DFT results

- anatase TiO2 (I41/amd, No. 141), Bi_{Ti} center, charge 0, spin 1/2, about D2d symmetry, nucleus: Ti with 6 O at 1.89 to 2.04 Å, 3.85 Å from the atom with the most spin, mean of 4 alike: HSE (remark: this charge is never the stable one) Nd↑ − Nd↓ in the atom's PAW sphere 0.019 electrons